Calculated properties

Q: What does LDA give for YAgSe2 in #113 (remark: doubtful: it includes the strain energy of another functional's geometry)?
A: The ΔH_f is -1.23 eV per atom.

Task: estimate the r2SCAN+rVV10 result for Zr2Ga3 in #63.
Answer: ΔH_f -0.66 eV per atom

Task: estimate the RPA@r2SCAN result for NiCuAl2 in #44 (remark: doubtful: it includes the strain energy of another functional's geometry).
Answer: ΔH_f -0.28 eV per atom

Q: What does LDA give for NiAl2Cu3 in #47?
A: The ΔH_f is -0.34 eV per atom.

Q: What does SOGGA give for Mn2CuIn3 in #123?
A: The ΔH_f is 0.17 eV per atom.

Q: What does RPA@r2SCAN give for Co2HfSi2 in #139?
A: The ΔH_f is -0.61 eV per atom.

Q: What does HSE06 give for Y4PtAl3 in Pmm2 (remark: doubtful: it includes the strain energy of another functional's geometry)?
A: The ΔH_f is -0.74 eV per atom.

Task: estimate the N12 result for NbMnSb in #129.
Answer: ΔH_f -0.22 eV per atom

Q: What does PET-OMat-S (machine-learned potential) give for Y3PdCd2 in #123?
A: The ΔH_f is -0.54 eV per atom.

Q: What does r²SCAN give for Ga3PAsSb in #156?
A: The ΔH_f is -0.34 eV per atom.

Q: What does rev-vdW-DF2 give for W2TaS2Se2Te2 in #156?
A: The ΔH_f is -0.52 eV per atom.

Task: estimate the r²SCAN result for ZrNbMnFe in #216.
Answer: ΔH_f 0.06 eV per atom

Q: What does MS-B86bl give for NbCoNi2Al4 in #123?
A: The ΔH_f is -0.47 eV per atom.

Q: What does HSE06 give for PbSnMgTe3 in #12 (57% unlike-species pairs, C2 ordering) (remark: doubtful: a label or description may not fit the structure that was computed)?
A: The ΔH_f is -0.55 eV per atom.

Q: What does r2SCAN+D3(BJ) give for Na2Se5 in C2/m?
A: The ΔH_f is -0.57 eV per atom.

Task: estimate the GGA-PBEsol result for Fr4HgP2 in #166.
Answer: ΔH_f -0.31 eV per atom

Q: What does r²SCAN give for Sn5S2Se2Te in #160?
A: The ΔH_f is -0.37 eV per atom.

Task: estimate the SCAN+rVV10 result for LaFI2 in #160.
Answer: ΔH_f -2.90 eV per atom

Task: estimate the r2SCAN+rVV10 result for CrPt3As2 in Ibam (remark: not the ground state; doubtful: it includes the strain energy of another functional's geometry).
Answer: ΔH_f -0.08 eV per atom

Task: estimate the r²SCAN result for YbCuIn2 in #63 (remark: doubtful).
Answer: ΔH_f -0.41 eV per atom

Task: estimate the PET-OMAD-S (machine-learned potential) result for Pb3Zn3Se4Te2 in P3m1.
Answer: ΔH_f -0.37 eV per atom

Q: What does PET-OMat-S (machine-learned potential) give for Ti3Ru in #123?
A: The ΔH_f is -0.36 eV per atom.

Q: What does TPSS give for C2BiO3 in C2/m (remark: doubtful: it includes the strain energy of another functional's geometry)?
A: The ΔH_f is -0.87 eV per atom.

Task: estimate the HSE06 result for Ag2CuAl2 in #107.
Answer: ΔH_f -0.06 eV per atom